First-principles data

formula  case  theory  remark  result
decomposition of surface-bound Ti(C2H4)(CH3)Cl2 to surface-bound Ti(CH3)Cl2 and C2H4 on aluminum-terminated Al3Ti(110)  -  harmonic transition-state theory on optB88-vdW//rev-vdW-DF2  the same calculation in rev-vdW-DF2 missed its lab check on barriers  log10 of the forward rate constant in s⁻¹ at 200 °C 7.9; log10 of the forward rate constant in s⁻¹ at 300 °C 8.9; log10 of the forward rate constant in s⁻¹ at 400 °C 9.5; log10 kb (s⁻¹ per site, unit coverages) at 300 °C 12.2
Pca2₁ HfO2 with 6.25% Si on the cation sites  ε = -2% (biaxial), (111) film, Hf30Si2O64 SQS supercell, uniform P reversal along the tetragonal-mediated path  r2SCAN+rVV10  the tetragonal structure is distorted  volume per cation site at the transition state 32.72 Å3; calculated Eg (at the transition state) 5.00 eV